Calculated properties

* GaBP2 (space group R3m), neutral gallium vacancy defect, pure-element reservoirs, 28-atom supercell: LDA (remark: doubtful: it includes the strain energy of another functional's geometry) E_form 2.04 eV
* willemite-II trisilicon tetranitride (space group I-43d), neutral nitrogen vacancy defect, 28-site supercell, μ_N at the N-rich limit: LDA E_form 5.87 eV